First-principles data

A B atom (in B2H5; bonded to 3 H and B, and to 3 Mo of the surface) of reacted B2H6 (split into B2H5 (on Mo) and H (on Mo)) on clean Mo(110) surface (areal coverage of 0.89 per square nanometer) was studied in r²SCAN on r²SCAN+rVV10 geometries (remark: other products may be lower), where its ground-state partial charge on B from Bader analysis equals 0.92 e, its Bader charge on B in the core-hole state, including the charge of the hole equals -0.66 e and its increase in the adsorbate's Bader electron population with the core hole (an overestimate of the charge transfer) equals 0.88.
The reaction Si-O + H2O → Si-OH + H-O of one molecule with one Si-O bond in compacted amorphous SiO2 (scission of a representative 1.62 Å bond, with 4 O around the attacked silicon and 2 Si subtending 137° at the leaving oxygen) was studied in r²SCAN+rVV10 (remark: this method missed its lab check on reaction energies; the glass is a bond-switching model; other bonds change too; the attacked bond doesn't fully break), where its G(products) − G(reactants) at 25 °C with each gas at 1 bar equals 1.47 eV, its G(products) − G(reactants) at 400 °C with each gas at 1 bar equals 2.11 eV and its G(products) − G(reactants) at 900 °C with each gas at 1 bar equals 2.91 eV.
Within r²SCAN+rVV10, a shorted capacitor of tetragonal (P4mm) BaTiO3 (001) between SrO-ended SrMoO3(001) electrodes (17 cation planes thick, ending in TiO2, cubic perovskite SrMoO3 strained to fit the film, abrupt single-domain model, planes counted from the interface that the polarization points away from) (remark: not checked against measurements) is found to have an average cation Bader charge in cation layer 13 of 2.29 e, an average cation Bader charge in cation layer 14 of 1.56 e, an average cation Bader charge in cation layer 15 of 2.28 e, an average cation Bader charge in cation layer 16 of 1.56 e and an average cation Bader charge in cation layer 17 of 2.26 e.
Li-Si co-doped wurtzite GaN with 2.08% Li and 4.17% Si on the cation sites (zero external stress, random alloy modelled by one Ga45Si2LiN48 SQS) was studied in r²SCAN (remark: not checked against measurements), where its open-circuit LA velocity along c, vL^D equals 8.18 km/s.
The reaction Si-Si + H2O → Si-OH + H-Si of one molecule with one Si-Si bond in hydrogenated amorphous silicon-carbon alloy (a-SiC:H) with 42 at.% H (model composition Si40C44H60) (at one 2.39 Å bond picked for a low transition state, with the attacked Si bonded to 2 C and 2 Si, and the leaving Si to 1 H, 2 C and 1 Si at angles of 98°, 116° and 116° to the bond) was studied in r²SCAN on r²SCAN+rVV10 geometries (remark: barely checked against measurements; the glass is a bond-switching model; probably about 0.2 eV too low, to judge by coupled cluster on molecules), where its ΔE‡ (relative to the separated gas molecule and glass) equals 1.53 eV and its activation energy relative to the molecule's lowest-energy state next to the bond equals 1.52 eV.
Within r²SCAN, Co(Hf) in monoclinic HfO2 (total spin moment of 5 μB in the 0 charge state and 4 μB in the -1 charge state) (remark: the same atoms are lower as another defect; the spin is unsure) is found to have a configuration-coordinate difference ΔQ between the q = 0 and q = -1 equilibrium geometries of 1.60 amu^½ Å and a maximum displacement of any atom between the q = 0 and q = -1 geometries of 0.09 Å.
A Ga atom (neighbours O at 1.81, 1.83 and 1.90 Å; nearest metal Ga at 2.88 Å; 1.77 Å from the defect) with the most spin in its sphere at an O vacancy (charge +1; the missing O was bonded to 1 In and 2 Ga; nearest metals Ga at 1.8 Å, Ga at 1.9 Å, In at 2.3 Å, In at 3.5 Å and Ga at 3.6 Å) in a-In-Ga-O (cation ratio In:Ga = 1:1) was studied in HSE06 on r²SCAN geometries (remark: a learned potential made the glass; this form is never the stable one in HSE06), where its atomic s spin population ρs in the PAW sphere equals 0.058 electrons, its atomic p spin population (PAW sphere) equals 0.084 electrons and its on-site d spin population (PAW sphere) equals 0.014 electrons.
Within GGA-PBEsol, Heusler InTiCu2 (#225) (DFT-r2SCAN optimised crystal structure) is found to have a mean Fermi velocity vF of 4.72 ×10⁵ m/s.